DFT results

gaseous trimethylphosphine (PMe3), P atom (bonded to 3 C), single molecule in vacuum by PBEsol ΔSCF on r2SCAN+rVV10 geometries => core-level P 2p3/2 binding energy (from the vacuum level, calibrated to one measured line) 135.91 eV, core-level P 2p3/2 binding-energy shift (relative to P bonded to 3 H in gaseous PH3) -1.13 eV
clean monoclinic HfO2(-111) surface, P atom (bonded to 3 H, and to Hf of the surface) of intact adsorbed PH3, adsorbed at an areal density of 0.76/nm² by HSE06 ΔSCF on r2SCAN+rVV10 geometries (remark: its lab check passed, but had no case like this) => core-level P 2p3/2 binding energy (from the vacuum level of the adsorbate-free surface, calibrated to one measured line) 136.72 eV
bare InP(110), surface P atom (bonded to 3 In, and to Cl of the adsorbate; 0.4 Å below the adsorbate-free surface's top heavy atom) beside reacted Cl2 (split into Cl (on In) and Cl (on P)), coverage 0.68 per nm² by PBEsol ΔSCF on r2SCAN+rVV10 geometries (remark: its lab check passed, but had no case like this; other products may be lower) => core-level P 2p3/2 binding energy (from the vacuum level of the adsorbate-free surface, calibrated to one measured line) 134.89 eV, core-level P 2p3/2 binding-energy shift (relative to the substrate's own line) 1.38 eV
bare RuAl (110) substrate, P atom (in HP; bonded to H, and to 2 Ru of the surface) of reacted PH3 (split into HP (on Ru) and 2 × H (on Ru)), adsorbed at an areal density of 1.00/nm² by RPBE ΔSCF on r2SCAN+rVV10 geometries (remark: its lab check passed, but had no case like this; other products may be lower) => core-level P 2p3/2 binding energy (from the Fermi level, calibrated to one measured line) 129.10 eV
Ru(0001), with a quarter layer of O in hcp hollows (2×2), P atom (bonded to 3 H, and to Ru of the surface) of intact adsorbed PH3, coverage 0.99 per nm² by r2SCAN ΔSCF on r2SCAN+rVV10 geometries (remark: its lab check passed, but had no case like this; at best metastable, as a reacted form is lower) => core-level P 2p3/2 binding energy (from the Fermi level, calibrated to one measured line) 130.50 eV
HfO2/SiO2 on Si0.75Ge0.25(001) pseudomorphically strained to Si, added P atom (bonded to 1 O at 1.63 Å and 2 Ge at 2.36 Å; 0.3 Å into the Si0.75Ge0.25 from the Si0.75Ge0.25/SiO2 interface at the channel's lower face) at a Si dangling bond (backed by two Ge and one O) with P in place of the Si (charge 0; 0.3 Å into the Si0.75Ge0.25 from the Si0.75Ge0.25/SiO2 interface at the channel's lower face) in a stack by r2SCAN ΔSCF on HSE06 geometries (remark: atoms' shifts narrowly missed their lab check; one small model of the interface; the alloy is an ordered stand-in) => core-level P 2p3/2 binding energy (from the valence band maximum of Si0.75Ge0.25, calibrated to one measured line) 129.97 eV